First-principles data

cubic InGa<sub>6</sub>AlN<sub>8</sub> (F-43m, cubic), neutral nitrogen vacancy (next to 1 Al and 3 Ga), simulation box of 32 atoms by PBEsol (remark: doubtful: the moment doesn't fit the electron count, so bands are partly filled on this k-mesh) → net spin magnetic moment per cell 0.776 μ_B, maximum spin magnetic moment on a single atom 0.099 μ_B
monoclinic Li<sub>2</sub>ZnSnS<sub>4</sub> (Pc, monoclinic), gold replacing zinc, 25% Au-doped by r2SCAN → net spin magnetic moment per cell 1 μ_B, maximum spin magnetic moment on a single atom 0.281 μ_B
rutile TiO2 (P42/mnm), Re substituting for Ti, 1 in 16 by r²SCAN+D3(BJ) → net spin magnetic moment per cell 3 μ_B, maximum spin magnetic moment on a single atom 1.503 μ_B
trigonal MgZn<sub>5</sub>S<sub>3</sub>Te<sub>3</sub> (P3m1, trigonal), neutral zinc-on-tellurium antisite (site 3 of 3), simulation box of 36 atoms by PBEsol (remark: doubtful: the moment doesn't fit the electron count, so bands are partly filled on this k-mesh) → net spin magnetic moment per cell 1.878 μ_B, maximum spin magnetic moment on a single atom 0.210 μ_B
MgAl2Se4 (I-42m), As substituting for Se, 1 in 20 by PBEsol+SOC → net spin magnetic moment per cell 0.994 μ_B, maximum spin magnetic moment on a single atom 0.299 μ_B, largest single-atom μ<sub>orb</sub> (magnitude) 0.006 μ_B
cubic perovskite BaSnO<sub>3</sub>, chromium replacing tin, 1-in-8 replacement by rMGGAC → net spin magnetic moment per cell 2 μ_B, maximum spin magnetic moment on a single atom 2.194 μ_B
hexagonal Ga<sub>2</sub>TeSe (P-6m2, hexagonal), antimony replacing tellurium, 1-in-8 replacement by PBEsol+D3(BJ) (remark: doubtful) → net spin magnetic moment per cell 0.074 μ_B, maximum spin magnetic moment on a single atom 0.004 μ_B
orthorhombic RbKAu<sub>2</sub>S<sub>2</sub> (Amm2, orthorhombic), arsenic replacing sulfur (6-fold site), 1-in-8 replacement by r2SCAN → net spin magnetic moment per cell 1 μ_B, maximum spin magnetic moment on a single atom 0.338 μ_B
monoclinic CsBC<sub>4</sub>N<sub>4</sub> (C2/c, monoclinic), germanium replacing boron, 1-in-4 replacement by r²SCAN+D3(BJ) → net spin magnetic moment per cell 1 μ_B, maximum spin magnetic moment on a single atom 0.078 μ_B
D03 Fe<sub>3</sub>Ga (Fm-3m, cubic), mercury replacing gallium, 12.5% Hg-doped by PBEsol → net spin magnetic moment per cell 48.24 μ_B, maximum spin magnetic moment on a single atom 2.455 μ_B
rhombohedral KICl<sub>2</sub> (R-3m, rhombohedral), neutral interstitial iodine, simulation box of 28 atoms by r²SCAN+rVV10 → net spin magnetic moment per cell 1 μ_B, maximum spin magnetic moment on a single atom 0.493 μ_B
trigonal BaRhBiO<sub>6</sub> (P312, trigonal), neutral interstitial barium, simulation box of 27 atoms by PBEsol → net spin magnetic moment per cell 4 μ_B, maximum spin magnetic moment on a single atom 0.657 μ_B